DFT results

compound, symmetry, case, method, remark, result
In3Cu2Co2Sb3, P3m1, "(11-20) facet, d_slab = 8.3 Å", DFT-PBEsol, -, surface energy per unit area 0.96 J/m^2
HgSnS, P3m1, -, DFT (LDA), doubtful: the gap is so narrow that the bands may be crossed or inverted, calculated minimum direct band gap 0.936 eV